[LAK on r²SCAN geometries] amorphous InGaZnO4 of low density (4.75 g/cm³), O atom (bonded to 2 In and 1 Ga at 1.84 to 2.14 Å), defect-free, quenched sample 2 (remark: such values missed their lab check; a learned potential made the glass): quadrupole coupling C_Q of ¹⁷O = 4.00 MHz